| formula | symmetry | system | method | CBM effective mass [m0] |
|---|---|---|---|---|
| trigonal In3GaTe2S2 | No. 156 | (0001)-plane biaxial strain: -0.75% | r2SCAN | 0.15 |
| monoclinic Mg3ZnCd2S3Se3 | No. 8 | +3% axial strain along [010] at fixed cross-section | PBE | 0.16 |